Within PBE0-D3(BJ), gaseous TeH(hmds) (hmds: bis(trimethylsilyl)amido) is found to have a molecular dipole moment of 0.41 D, a HOMO level of -6.13 eV, a calculated HOMO–LUMO gap of 5.03 eV, a ZPE of 618.0 kJ/mol, a standard-state entropy at 298 K of 569 J/(mol K) and a harmonic wavenumber of the strongest infrared band of 947 cm^-1.
Mo(CO)6 adsorbed on a full inhibitor layer of butylphosphonic acid (bound by BuPO3H2 → PC4H10O3* + ½ H2; 5.4 per nm²), less one molecule per cell, on clean W(110) (1.48 nm² cell) was studied in optB88-vdW//r2SCAN+rVV10 (remark: not checked against measurements; the reference layer relaxed to a lower form), where its E_ads of the molecule (negative = bound) equals -0.71 eV.
Within r2SCAN+rVV10, magnesium- and hafnium-codoped wurtzite AlN, with 12.5% and 12.5% of cation sites occupied, respectively (stress-free, one quasi-random Al36Mg6Hf6N48 cell) is found to have a static k value perpendicular to the c-axis at fixed strain of 8.60 and a low-frequency dielectric constant for E ∥ c, clamped cell of 11.97.
Within transition-state theory on rev-vdW-DF2//r2SCAN+rVV10, the etch step *AlBr + *Br → AlBr2(g) (the Al is an adatom, and takes Br from the terrace) on Al(111) with a terrace Br coverage of 3.6 nm⁻² (1.10 nm² cell) (remark: not checked against measurements; another form of the site takes a further ligand with no barrier; the products lie above the transition state; the saddle may be that of another motion) is found to have a log10 of the barrier-crossing rate constant in s⁻¹ from the initial state, 25 °C of 11.3, a log10 of the barrier-crossing rate constant in s⁻¹ from the initial state, 250 °C of 11.7 and a log10 of the barrier-crossing rate constant in s⁻¹ from the initial state, 600 °C of 11.9.
the reaction Hf(N(CH3)2)2* + H* → Hf(N(CH3)2)* + HN(CH3)2* on Si-terminated HfSi(210) (axes b < c < a) was studied in harmonic transition-state theory on RPBE//rev-vdW-DF2 (remark: no saddle was found on the path), where its 300 °C reverse rate constant per site at unit coverages, log10(k/s⁻¹) equals 8.0.
a neutral Kr atom interacting with a neutral Sb atom in vacuum (lowest electronic state found) was studied in scalar-relativistic r2SCAN, where its relative energy E_rel of the second-lowest vs. the lowest electronic configuration found at 0.3 Å equals 0.52 eV, its relative energy E_rel of the second-lowest vs. the lowest electronic configuration found at 0.35 Å equals 0.31 eV, its relative energy E_rel of the second-lowest vs. the lowest electronic configuration found at 0.4 Å equals 0.04 eV, its relative energy E_rel of the second-lowest vs. the lowest electronic configuration found at 0.45 Å equals 0.53 eV, its relative energy E_rel of the second-lowest vs. the lowest electronic configuration found at 0.5 Å equals 0.02 eV and its relative energy E_rel of the second-lowest vs. the lowest electronic configuration found at 0.6 Å equals 0.17 eV.
Within r2SCAN+rVV10, a rearranged form of fluorinated rutile TiO2(110), with terminal F and bridging F, after replacing 1.7 O per nm² by 2 F each (1.15 nm² cell) (remark: a rebuilt layer, which a real surface needn't reach; sensitive to the slab's thickness) is found to have an avg. Bader partial charge prior to modification, surface Ti binding 1 added F of 2.36 e, a mean Bader charge of surface Ti bonded to 1 added F, after modification of 2.39 e, a mean back-bond length before the modification step for surface titanium that takes up 1 added F (only bonds to fluorine and oxygen that remain intact) of 1.934 angstrom and a bond distance averaged over the intact back bonds from surface Ti carrying 1 added F to its F and O neighbors, after modification of 1.930 angstrom.
interstitial N at the coincidence interface of B20 CoSi(001) with N-terminated TiN(111) (one solute atom per 1.15 nm², matched at 6:15 surface cells, rotated by 0°, TiN strained by 1.5% and -2.4%) was studied in DFT-PBEsol (remark: not checked against measurements; an idealized interface, with no sites tried inside the TiN; the interface was relaxed in a higher electronic state), where its segregation energy of the most favorable segregation site, with respect to an interstitial site in bulk CoSi (negative for binding) equals -2.78 eV.